crystal & symmetry & case & functional & result \\
\hline
AlB2-type ZrB$_2$ & - & +4.5% shear strain between [0001] and [1-100] & HSE06 & calculated band-gap energy 0.00 eV \\
orthorhombic ZnIn$_2$ & Cmmm, orthorhombic & - & r2SCAN & mass per unit volume 7.316 g/cc; average distance from each atom to its closest neighbor 2.964 Å; length of lattice vector a 4.933 Å; length of lattice vector b 12.89 Å; c-axis length 4.212 Å; mean Zn-site bond distance (CN = 12) 3.161 Å \\